DFT results

[RPBE//r²SCAN+rVV10] restructured clean m-ZrO2(001) after adsorption of 11.2 HF molecules per nm², simulation cell with a 1.07 nm² cross-section parallel to the surface (remark: a rebuilt layer, which a real surface needn't reach): shift of the vacuum level from the unmodified surface, relative to the potential deep in the slab = -0.77 eV
[RPBE//r²SCAN+rVV10] initially bare anatase TiO2(001), after replacing 7.0 O per nm² by 2 F each, 1.28 nm² cell (remark: the starting surface has a lower form): shift of the vacuum level from the unmodified surface, relative to the potential deep in the slab = 2.02 eV
[RPBE//r²SCAN+rVV10] otherwise bare Y2O3(111) slab in the bixbyite structure carrying 1.5 adsorbed HBr per nm², simulation cell with a 1.94 nm² cross-section parallel to the surface: shift of the vacuum level from the unmodified surface, relative to the potential deep in the slab = 0.34 eV
[rev-vdW-DF2//r²SCAN+rVV10] β-Si3N4(10-10) carrying NH2 at 4.5 per nm² and NH at 4.5 per nm², with 4.5 NH2 per nm² converted to Cl, simulation cell with a 1.32 nm² cross-section parallel to the surface: shift of the vacuum level from the unmodified surface, relative to the potential deep in the slab = 1.55 eV
[rev-vdW-DF2//r²SCAN+rVV10] germanium (100) surface, initially bare with p(2×2) buckled dimers, with 9.4 × 10¹⁴ N atoms/cm² adsorbed, simulation cell with a 1.28 nm² cross-section parallel to the surface (remark: a rebuilt layer, which a real surface needn't reach; r2SCAN+rVV10 missed its lab check on level shifts): shift of the vacuum level from the unmodified surface, relative to the potential deep in the slab = -0.03 eV
[HSE06//r²SCAN+rVV10] initially bare Si(111)-(2×2) adatom–rest-atom surface after adsorption of 5.9 HBr per nm², simulation cell with a 1.53 nm² cross-section parallel to the surface (remark: a rebuilt layer, which a real surface needn't reach; r2SCAN+rVV10 missed its lab check on level shifts): shift of the vacuum level from the unmodified surface, relative to the potential deep in the slab = 0.55 eV
[r²SCAN+rVV10] initially bare rutile GeO2(110), after replacing 3.7 O per nm² by S, 1.07 nm² cell (remark: a rebuilt layer, which a real surface needn't reach; sensitive to the slab's thickness): shift of the vacuum level from the unmodified surface, relative to the potential deep in the slab = -0.18 eV
[HSE06//r²SCAN+rVV10] reconstruction of the F-bearing fluorinated (10-10) face of hexagonal wurtzite ZnO, with 3.0 O removed per nm² and 2 F put in place of each, simulation cell with a 1.34 nm² cross-section parallel to the surface (remark: a rebuilt layer, which a real surface needn't reach): shift of the vacuum level from the unmodified surface, relative to the potential deep in the slab = 0.43 eV
[HSE06//r²SCAN+rVV10] clean In0.5Ga0.5As(110) surface after uptake of 16.5 Cl atoms/nm², simulation cell with a 1.46 nm² cross-section parallel to the surface (remark: a rebuilt layer, which a real surface needn't reach; r2SCAN+rVV10 missed its lab check on level shifts; the alloy is an ordered stand-in): shift of the vacuum level from the unmodified surface, relative to the potential deep in the slab = 2.06 eV
[HSE06//r²SCAN+rVV10] AlN(0001), with OH on three in four of the top Al atoms and H2O on the rest, after adsorbing 2.0 HF per nm², 1.00 nm² cell (remark: a rebuilt layer, which a real surface needn't reach; the polar slab has an unscreened field; the starting surface has a lower form): shift of the vacuum level from the unmodified surface, relative to the potential deep in the slab = 0.91 eV
[rev-vdW-DF2//r²SCAN+rVV10] GaN(10-10), with one NH2 on each top Ga and one H on each top N, after adsorbing 1.0 HF per nm², 0.99 nm² cell: shift of the vacuum level from the unmodified surface, relative to the potential deep in the slab = 0.28 eV
[RPBE//r²SCAN+rVV10] diamond(111), with one H on each top C atom, after adsorbing 9.1 O per nm², 0.88 nm² cell (remark: r2SCAN+rVV10 missed its lab check on level shifts): shift of the vacuum level from the unmodified surface, relative to the potential deep in the slab = 1.16 eV
[RPBE//r²SCAN+rVV10] NH2-functionalized reconstructed α-cristobalite SiO2(101) after adsorbing 4.9 HCl per square nanometre, simulation cell with a 1.63 nm² cross-section parallel to the surface (remark: the surface is metastable, as it has a lower form): shift of the vacuum level from the unmodified surface, relative to the potential deep in the slab = 2.25 eV
[RPBE//r²SCAN+rVV10] rutile-type SnO2(110) slab with 2.3 HBr per nm² adsorbed on its originally bare surface, simulation cell with a 1.29 nm² cross-section parallel to the surface (remark: sensitive to the slab's thickness): shift of the vacuum level from the unmodified surface, relative to the potential deep in the slab = -0.02 eV
[rev-vdW-DF2//r²SCAN+rVV10] a rearranged form of hydroxylated hexagonal La2O3(0001), with OH, after adsorbing 6.7 HF per nm², 1.20 nm² cell (remark: a rebuilt layer, which a real surface needn't reach): shift of the vacuum level from the unmodified surface, relative to the potential deep in the slab = 1.22 eV
[rev-vdW-DF2//r²SCAN+rVV10] clean GaAs(110) surface after uptake of 3.0 Br atoms/nm², simulation cell with a 1.35 nm² cross-section parallel to the surface (remark: a rebuilt layer, which a real surface needn't reach; r2SCAN+rVV10 missed its lab check on level shifts): shift of the vacuum level from the unmodified surface, relative to the potential deep in the slab = 0.74 eV
[RPBE//r²SCAN+rVV10] 4H-SiC(000-1), with one H on each top C atom, after replacing 9.2 H per nm² by Cl, 0.98 nm² cell (remark: a rebuilt layer, which a real surface needn't reach; on the hexagonally stacked one of this polytype's two terraces; r2SCAN+rVV10 missed its lab check on level shifts): shift of the vacuum level from the unmodified surface, relative to the potential deep in the slab = 2.60 eV
[RPBE//r²SCAN+rVV10] initially bare Cu2O(111), after replacing 0.8 O per nm² by 2 Cl each, 1.24 nm² cell (remark: a rebuilt layer, which a real surface needn't reach; its electronic state is in doubt): shift of the vacuum level from the unmodified surface, relative to the potential deep in the slab = 0.33 eV
[rev-vdW-DF2//r²SCAN+rVV10] initially bare tetragonal SrTiO3(001), TiO2-ended, after replacing 5.0 O per nm² by S, simulation cell with a 1.21 nm² cross-section parallel to the surface (remark: a rebuilt layer, which a real surface needn't reach): shift of the vacuum level from the unmodified surface, relative to the potential deep in the slab = 0.73 eV
[rev-vdW-DF2//r²SCAN+rVV10] initially clean α-Al2O3(1-102) surface with 1.6 O atoms per nm² each replaced by 2 F, simulation cell with a 1.22 nm² cross-section parallel to the surface (remark: a rebuilt layer, which a real surface needn't reach): shift of the vacuum level from the unmodified surface, relative to the potential deep in the slab = 0.60 eV